{"formula": "RuCoSnAl", "sg": "P4mm, #99", "case": "using the RuCoGaAl cell parameters", "xc": "optB88-vdW", "N(E) within ~0.2 eV of E_F [states/eV per atom]": 0.419, "average Fermi velocity [10⁵ m/s]": 3.496, "largest local spin magnetic moment μ_spin [μ_B]": 0.000}
{"formula": "YNi2B2C", "sg": "I4/mmm, #139", "case": "under 5 GPa pressure", "xc": "DFT-PBE", "N(E) within ~0.2 eV of E_F [states/eV per atom]": 0.487}
{"formula": "WAl", "sg": "P-6m2, #187", "xc": "DFT-PBE", "N(E) within ~0.2 eV of E_F [states/eV per atom]": 0.620, "average Fermi velocity [10⁵ m/s]": 6.201}
{"formula": "Hf5CN4", "sg": "I4/mmm, #139", "case": "ε = -4.5% along [110], all other strain components zero", "xc": "DFT-PBEsol", "N(E) within ~0.2 eV of E_F [states/eV per atom]": 0.254}